{"compound": "two-atom system of uncharged Re and Tl in free space", "system": "lowest-lying state found, central collision (b = 0), energy in the centre-of-mass frame", "method": "scalar-relativistic ωB97M-V", "remark": "not checked against measurements; lacks spin-orbit coupling, which matters here", "distance of closest approach at 1 eV [Å]": 2.263, "distance of closest approach at 3 eV [Å]": 2.101, "distance of closest approach at 10 eV [Å]": 1.849, "distance of closest approach at 30 eV [Å]": 1.589, "distance of closest approach at 100 eV [Å]": 1.288}